DFT results

few-layer MoS$_2$ (N = 4) with AbA BaB AbA BaB stacking order, bottom-up stacking notation, uppercase anions by optB86b-vdW (remark: not checked against measurements) -> average electrostatic potential at the atoms of layer 2 relative to those of layer 1 (layers numbered from the bottom) 7.6 mV, average electrostatic potential at the atoms of layer 3 relative to those of layer 2 (layers numbered from the bottom) 0.0 mV, average electrostatic potential at the atoms of layer 4 relative to those of layer 3 (layers numbered from the bottom) -7.6 mV
AbA-BcB-CaC-AbA-BcB stacked WS$_2$ with layer number N = 5, bottom-up stacking notation, uppercase anions by HSE06 on r2SCAN+rVV10 geometries (remark: not checked against measurements) -> average electrostatic potential at the atoms of layer 2 relative to those of layer 1 (layers numbered from the bottom) -41.6 mV, average electrostatic potential at the atoms of layer 3 relative to those of layer 2 (layers numbered from the bottom) -49.2 mV, average electrostatic potential at the atoms of layer 4 relative to those of layer 3 (layers numbered from the bottom) -49.6 mV, average electrostatic potential at the atoms of layer 5 relative to those of layer 4 (layers numbered from the bottom) -54.4 mV
5-layer stack of BN in Ab Ca Ab Ba Ac stacking, bottom-up stacking notation, uppercase anions by rev-vdW-DF2 (remark: not checked against measurements) -> average electrostatic potential at the atoms of layer 2 relative to those of layer 1 (layers numbered from the bottom) -103.1 mV, average electrostatic potential at the atoms of layer 3 relative to those of layer 2 (layers numbered from the bottom) 136.0 mV, average electrostatic potential at the atoms of layer 4 relative to those of layer 3 (layers numbered from the bottom) 5.2 mV, average electrostatic potential at the atoms of layer 5 relative to those of layer 4 (layers numbered from the bottom) 105.1 mV
a 4-layer stack of WSe2 in AbA CaC AbA BaB stacking, sites lettered from the bottom, anions in capitals by rev-vdW-DF2 (remark: not checked against measurements) -> average electrostatic potential at the atoms of layer 2 relative to those of layer 1 (layers numbered from the bottom) 60.8 mV, average electrostatic potential at the atoms of layer 3 relative to those of layer 2 (layers numbered from the bottom) -51.4 mV, average electrostatic potential at the atoms of layer 4 relative to those of layer 3 (layers numbered from the bottom) -10.7 mV